Calculated properties

According to r2SCAN+rVV10, rhombohedral Pb3Nb4O13 (#160) has a volume of 15 Å³ per atom. According to r²SCAN, trigonal HfZrCu2P2 (#164) has an energy of formation of -0.9 eV per atom. At the r2SCAN+U level, cubic Rb2Ni2F9 (#221) shows a largest atomic moment of 1.66 μB, a magnetisation of 0.00 T and a lead of parallel spins over the best other order of -4 meV per magnetic atom. At the GGA-PBEsol level, trigonal CrCoSi (#156) shows an energy of formation of -0.4 eV per atom. At the PBE0 level, KPbF3 (R3c) shows an energy of formation of -2.6 eV per atom. According to r2SCAN+U, hexagonal Ba2CoSbO6 (#187) has a volume of 14 Å³ per atom. At the HSE level, rhombohedral CaGa2As2 (#166) shows a computed least direct gap of 0.46 eV. According to r²SCAN, orthorhombic Mn4FeCoGe4 (#25) has a net moment of 1.6 μB per atom. At the r2SCAN+rVV10 level, tetragonal PmTeCl (#129) shows an energy of formation of -2.2 eV per atom. According to r2SCAN+U fit to orders, monoclinic Li4Fe3F12 (#5) (transition: Curie) has a mean-field Curie temperature by the fit to orders of 123 K. At the GGA-PBE level, cubic TaNi2Be (#225) shows a net moment of 0.0 μB per atom. According to r2SCAN+U, orthorhombic BaCo2O4 (#44) has a density of 4.95 g/cm³. At the r²SCAN level, Ca3CoNi7Cu (R3m) shows an energy of formation of -0.1 eV per atom. At the r²SCAN level, Gd6PdAl3 (Immm) shows a largest atomic moment of 7.58 μB, a magnetisation of 2.11 T, a size of the spin polarisation at Fermi level of 28 % and a lead of parallel spins over the best other order of 32 meV per magnetic atom. At the r2SCAN+U level, monoclinic MnV2O5 (#15) shows an energy of formation of -2.4 eV per atom. According to r2SCAN+rVV10, trigonal LuMn5Te8 (#156) has an energy of formation of -0.6 eV per atom. According to r²SCAN, monoclinic AgAl3Te5 (#4) has a density of 4.83 g/cm³, an energy above competing phases of 4 meV/atom and a cohesive energy of 3.28 eV/atom. According to r²SCAN, quadruple perovskite LaCu3Cr4O12 has a density of 6.23 g/cm³, an energy above competing phases of -5 meV/atom and a cohesive energy of 5.21 eV/atom. At the r2SCAN+U level, monoclinic CuZnFe4O8 (#8) shows an energy of formation of -1.6 eV per atom. At the r2SCAN+U+rVV10 level, K2MnI6 (P21/c) shows a largest atomic moment of 4.09 μB, a magnetisation of 0.10 T and a lead of parallel spins over the best other order of 20.3 meV per magnetic atom. According to r²SCAN, tetragonal TiCo2Pt (#123) has a density of 11.61 g/cm³, an energy above competing phases of 5 meV/atom, a cohesive energy of 5.45 eV/atom and a states at Fermi level of 0.56 per eV per atom. According to r2SCAN+rVV10, orthorhombic Zn2SiS4 (#31) has a density of 3.36 g/cm³ and a cohesive energy of 3.80 eV/atom. At the r²SCAN level, orthorhombic CeOF2 (#33) shows a computed band gap of 2.0 eV. According to GGA-PBE, cubic CsBaCl3 (#198) has an energy of formation of -2.3 eV per atom.